With r2SCAN, we obtain for the (010) surface of orthorhombic CoAl6 (Immm, #71) (5.6 Å slab) (remark: doubtful: it includes the strain energy of another functional's geometry) an E_surf of 1.37 J/m².
Calculations on the (001) surface of Fe (Fm-3m) (10.2 Å film) with MACE-MPA-0 (machine-learned potential) yield an E_surf of 2.26 J/m². Measurements on Fe (Im-3m) find a mean surface energy of 1.95 J/m² (in ultra high vacuum or helium).
Calculations on the (100) surface of tetragonal Ti4CN (I-4m2, #119) (8.3 Å slab) with PBEsol yield an E_surf of 2.03 J/m².
With PBEsol, we obtain for the (001) surface of B20 CoGe (P2_13, #198) (9.1 Å slab) an E_surf of 1.60 J/m².
With optB86b-vdW, we obtain for the (010) surface of CsO (Immm) (12.7 Å film) (remark: doubtful: it includes the strain energy of another functional's geometry) an E_surf of 0.30 J/m².
Calculations on the (100) surface of orthorhombic ordered Hg0.5Zn0.5F2 (Cmmm, #65) (10.5 Å slab) with PET-MAD-S 1.6 (machine-learned potential) yield an E_surf of 0.41 J/m².
With r2SCAN, we obtain for the (100) surface of tetragonal LuNi2B2C (I4/mmm, #139) (5.1 Å slab) (remark: doubtful: it includes the strain energy of another functional's geometry) an E_surf of 2.51 J/m².
With PET-OMat-S (machine-learned potential), we obtain for the (110) surface of NbN (I41md) (4.1 Å film) an E_surf of 2.44 J/m².
Calculations on the (11-20) surface of rhombohedral GaBN2 (R3m, #160) (4.3 Å slab) with PET-OMat-S (machine-learned potential) yield an E_surf of 1.15 J/m².
With r2SCAN, we obtain for the (100) surface of C54 TiSi2 (Fddd) (7.2 Å film) (remark: doubtful: it includes the strain energy of another functional's geometry) an E_surf of 2.14 J/m².
Calculations on the (11-20) surface of rhombohedral HfZrCN (R3m, #160) (8.1 Å slab) with PBEsol yield an E_surf of 3.34 J/m².
With vdW-DF, we obtain for the (001) surface of orthorhombic PdSi (Pmmn, #59) (10.0 Å slab) (remark: doubtful: it includes the strain energy of another functional's geometry) an E_surf of 0.89 J/m².